## Ir2Mo2Si3Ge (space group P4mm)
r2SCAN+rVV10 results
E_form: -0.2 eV atom⁻¹

## NaLi2MoO4 (space group I-42m)
r2SCAN results
average volume per atom: 11 Å3/atom

## NbW7 (space group No. 123)
r2SCAN results
electronic DOS in a window of about ±0.2 eV centered on the Fermi energy: 0.343 states/eV per atom

## Nb8Co4SnSb3 (space group No. 8), -2.4% biaxial strain in the (100) plane
r2SCAN results
unit-cell parameter a: 11.04 Å
unit cell dimension b: 7.204 Å
lattice constant c: 7.649 Å
density ρ: 8.771 g cm⁻³
mean distance to the closest neighbouring atom: 2.499 Å
shortest Sb–neighbor distance in the first coordination shell: 2.454 Å

## Sr2Cu2SnSe5 (space group No. 12)
PET-OMat-S (machine-learned potential) results
VRH shear modulus G: 16.26 GPa
VRH Young's modulus: 43.80 GPa
Poisson's ratio (Voigt–Reuss–Hill average): 0.347
longitudinal wave velocity of the polycrystalline aggregate: 3.521 km s⁻¹
polycrystalline shear wave velocity: 1.706 km s⁻¹
θD from the mean sound velocity: 197.2 K

## LuCuP2 (space group P4/nmm)
SevenNet-0 (machine-learned potential) results
average volume per atom: 16 Å3/atom

## Y2PdMn3Sn4 (space group P-4m2)
HSE12 results
calculated Eg: 0.0 eV

## MnAl2 (space group No. 123)
r2SCAN results
E_form: -0.2 eV atom⁻¹